First-principles data

pyrite-type ZnS2 was studied in r2SCAN shifted to the HSE06 gap, where its coefficient of direct absorption for 589 nm light equals 0.00 per μm and its ideal solar cell efficiency η (thickness L = 0.5 μm, direct absorption) equals 2.4 %.
Within r2SCAN shifted to the HSE06 gap, B7 Cu3 I1 O13 (F-43c) is found to have a coefficient of direct absorption for 589 nm light of 0.00 per μm and an ideal solar cell efficiency η (thickness L = 0.5 μm, direct absorption) of 10.2 %.